formula & symmetry & case & method & remark & result \\
\hline
dissociative ionization of gas-phase HNCO by electron impact to give NCO⁺ + H + 2e⁻ & - & parent molecule: isocyanic acid & CCSD(T)//ωB97X-D3(BJ) & - & 0 K thermochemical threshold energy 16.40 eV \\
gaseous MoO2Cl⁺ & - & singlet, cation of: chlorodioxomolybdenum & ωB97X-D3(BJ) & - & charge on the Mo atom from Hirshfeld population analysis (HPA) 1.30 e; Hirshfeld charge on each O atom -0.17 e; charge on the Cl atom from Hirshfeld population analysis (HPA) 0.03 e \\
one Ti atom on free-standing monolayer 1H-WSe2 with one W vacancy & - & - & RPBE on r²SCAN+rVV10 geometries & the same calculation in r2SCAN+rVV10 missed its lab check & binding energy at the global-minimum site with respect to the free atom, positive if bound 10.46 eV; energy of the lowest-energy site referenced to the adatom on the pristine sheet -9.27 eV \\
a-Al$_2$O$_3$/a-InGaZn$_4$O$_7$ stack & - & O atom (bonded to 3 Al at 1.76 to 1.84 Å; 2.2 Å from the defect's centre; 3.6 Å into the amorphous Al2O3 from the interface) at an O vacancy (charge 0; 5.1 Å into the amorphous Al2O3 from the interface) in a stack & r²SCAN ΔSCF on HSE06 geometries & atoms' shifts narrowly missed their lab check; one small model of the interface; includes this model's interface dipole & O 1s BE shift (reference: mean peak position inside the amorphous InGaZn$_4$O$_7$, defect absent) 0.77 eV \\
TiSi(210) surface reaction SiH$_3$Cl* → SiH$_3$* + Cl* (Si-terminated slab, cell edges b < c < a) & - & - & r²SCAN+rVV10//rev-vdW-DF2 & the same calculation in rev-vdW-DF2 missed its lab check & forward activation barrier from the adsorbed reactant 0.06 eV; TS energy vs. gas-phase reactant -1.41 eV \\
Pd5Cu5B2 & F-43m & r2SCAN structure & r²SCAN + SOC + Boltzmann transport with a constant relaxation time & the same calculation in r2SCAN missed its lab check on Hall coefficients for a constant mean free path; may not be converged & ordinary low-field Hall coefficient R$_H$ at 295 K (negative for electrons) -3.67 ×10⁻¹⁰ m³/C \\
BPt$_2$Y & P6$_2$22, No. 180 & crystal structure from r2SCAN & r2SCAN & - & Sharvin conductance per unit area through the (0001) plane 0.145 ×10¹⁵ S/m²; Sharvin conductance per unit area through the (10$\bar{1}$0) plane 0.0980 ×10¹⁵ S/m²; Sharvin conductance per unit area through the (11$\bar{2}$0) plane 0.0978 ×10¹⁵ S/m²; Sharvin conductance per unit area through the (10$\bar{1}$1) plane 0.116 ×10¹⁵ S/m² \\
aqueous cleavage of the In-O bond of [In(OH)3-OSi(OH)3]⁻ (a cluster model of a silicate of In) by water & - & model with 3 extra explicit waters, bond hydrolysis in pure water & r²SCAN-D4/SMD//B3LYP-D4 & this method missed its lab check; the change with temperature is unreliable; the metal has fewer neighbors than in many solids, so may react far more easily than its film; the metal may hold too few waters; ωB97M-V's barriers on metals are below measured ones; forms with a further bridge, which can be much lower, were left out & log₁₀(k$_{TST}$/s⁻¹) per bond (pure H₂O, 80 °C) 9.3; log₁₀(k$_{TST}$/s⁻¹) per bond (pure H₂O, 160 °C) 8.6 \\